Computed values

We ran G0W0@ωB97X-D3(BJ)//ωB97X-D3(BJ) on gaseous Ni(OH)(hfac) (name: (hexafluoroacetylacetonato)(hydroxo)nickel) (remark: not checked against measurements) and found that its binding energy of occupied level 43, counted from the highest, with levels of like energy grouped is 26.1 eV, its binding energy of occupied level 44, counted from the highest, with levels of like energy grouped is 30.1 eV, its binding energy of occupied level 45, counted from the highest, with levels of like energy grouped is 33.3 eV and its binding energy of occupied level 46, counted from the highest, with levels of like energy grouped is 38.6 eV.